Simulation summary

- SiO₂ (amorphous, Si-CH₃ coverage 4.1 nm⁻²), C atom (in a molecule with no bond to the surface; bonded to 2 C and Si) of intact adsorbed SiPh(OMe)3, adsorption density 0.69 nm⁻²: PBEsol ΔSCF on r²SCAN+rVV10 geometries (remark: not checked against measurements; one small patch, and a learned potential made the glass) core-level C 1s binding-energy shift (relative to C bonded to 2 C and Si in gaseous SiPh(OMe)3) -0.94 eV
- clean (0001) surface of ruthenium, C atom (bonded to 3 H and Al, and to Ru of the surface; C-Al 2.11 Å, C-surface Ru 2.34 Å) of intact adsorbed AlMe3, adsorption density 0.99 nm⁻²: PBEsol ΔSCF on r²SCAN+rVV10 geometries (remark: not checked against measurements; at best metastable, as a reacted form is lower) core-level C 1s binding-energy shift (relative to C bonded to 3 H and Al in gaseous AlMe3, after adding the adsorbate-free surface's work function) -0.34 eV